crystal  space group  system  functional  remark  result
Be12Zr  I4/mmm  -  PET-OMAD-S (machine-learned potential)  without LO-TO splitting  highest Γ-point phonon frequency 803 cm-1
Ca3In2As4  Pnnm  +3% biaxial strain in the (010) plane  DFT (PBEsol)  -  V/N 26.2 Å³/atom
HfMoSi$_2$  Pmm2  -  DFT-LDA  -  density of states N(E) averaged over approximately E$_F$ ± 0.2 eV 0.430 states/eV per atom; avg. Fermi velocity v$_F$ 5.664 10⁵ m/s; arithmetic mean of the Voigt and Reuss shear moduli 75.57 GPa; VRH Young's modulus 198.2 GPa; Voigt-Reuss-Hill Poisson ratio ν$_{VRH}$ 0.311; longitudinal wave velocity of the polycrystalline aggregate 5.582 km/s
Al$_3$CoTi$_2$  P4mm  at 7.5 GPa  r2SCAN meta-GGA  -  density of states N(E) averaged over approximately E$_F$ ± 0.2 eV 0.694 states/eV per atom